DFT (LDA) run on SnTiS2Se2 (P3m1, trigonal), at a pressure of 4 GPa finished: calculated energy band gap = 0.00 eV
GW (G0W0@HSE06) run on Ba2YAsO6 (Fm-3m), on the lattice of Ba2ScAsO6 finished: calculated energy band gap = 6.78 eV
hybrid DFT (HSE06) run on RbKCa2As2 (rubidium potassium calcium arsenide) (P4mm, tetragonal), in the RbKCa2P2 lattice finished: calculated energy band gap = 2.23 eV
hybrid DFT (HSE06) run on PbO2 (lead oxide) (I4/m, tetragonal), uniaxial strain ε = -3% along [110] finished: calculated energy band gap = 1.51 eV; vs experiment: unstrained PbO2 (β, P42/mnm): optical gap 1.7 eV
HSE06+D3(BJ) run on La2ScSbTe6 (Cm, monoclinic) finished: calculated energy band gap = 1.06 eV
HSEsol run on Zr3S5Se (Cm, monoclinic), in the Sn3S5Se lattice finished: calculated energy band gap = 1.49 eV
HISS run on Sc4Ti2MgZnN2 (I4/mmm, tetragonal) finished: calculated energy band gap = 0.00 eV
hybrid DFT (HSE06) run on intermetallic HfRuIrAl (F-43m, cubic), uniaxial [111] strain of +2%, laterally clamped finished: calculated energy band gap = 0.51 eV